{"formula": "Ge-I", "case": "vacancy–hydrogen defect pair (V_Ge–H_i), at the measured lattice, charge -2, spin 1/2, about Cs symmetry, nucleus: Ge with 3 Ge at 2.47 to 2.54 Å and 1 H at 2.64 Å, with the most spin, mean of 2 alike", "xc": "PBEsol on HSE06 geometries", "remark": "probably depends on the cell's size; sensitive to the k-mesh; the isotropic part lacks core polarization", "isotropic ⁷³Ge hyperfine constant [MHz]": -115, "⁷³Ge anisotropic hf coupling A_aniso (A∥ = A_iso + 2A_aniso) [MHz]": -4.34}
{"formula": "a-Si3N4 surface model with 4.3 NH2 sites and 4.3 NH sites per nm²", "case": "etch step (*N)3Si(OH) + H2O(g) + H2O(g) → (*N)2Si(OH)2 + *NH + H2O(g) (H2O breaking the Si-N back bond, with a second H2O as the proton's relay), attack on the 1.75 Å bond of the Si with pre-reaction bonds to O (1.65 Å) and N (1.74, 1.75, 1.77 Å), in a cell of 1.16 nm²", "xc": "RPBE//r2SCAN+rVV10", "remark": "not checked against measurements; one patch of a glass that a learned potential made; one site of one small amorphous model; the surface is metastable, as it has a lower form", "total adsorption energy of the two co-adsorbed reactants (negative for exothermic adsorption) [eV]": -0.35, "reaction energy E_rxn (separated reactants to separated products, best of the sites sampled) [eV]": -0.08}
{"formula": "reaction Sc(Me-amd)3* → Sc(CH3NC(CH3)NCH2)(Me-amd)2* + H* on Al/Sc-terminated Al3Sc(111) precovered with 2.0 Me-amd per nm²", "case": "2.03 nm² cell, Me-amd: N,N'-dimethylacetamidinate", "xc": "harmonic transition-state theory on rev-vdW-DF2", "remark": "this method missed its lab check on clean surfaces' barriers; the layer rearranges into a higher form than its reference, and a lower one may exist; may be too fast, as any rise to the separated fragments isn't counted", "base-10 logarithm of the forward reaction rate constant in s⁻¹ at 200 °C": -0.1, "base-10 logarithm of the forward reaction rate constant in s⁻¹ at 300 °C": 1.4, "base-10 logarithm of the forward reaction rate constant in s⁻¹ at 400 °C": 2.5}
{"formula": "Si-H bond cleavage in Si(OH)3-H by HF in the presence of H3O⁺ in water", "case": "extra explicit H2O: 3, etchant: 1 mol/L, preassociated, mechanism: associative", "xc": "ωB97M-V/SMD//B3LYP-D4", "remark": "this method missed its lab check; the change with temperature is unreliable", "effective activation Gibbs energy at 80 °C (maximum rise above the lowest preceding minimum, reactants included) [kJ/mol]": 83.4, "log₁₀(k_TST/s⁻¹) per bond (80 °C, [preassociated etchant] = 1 M)": 0.5}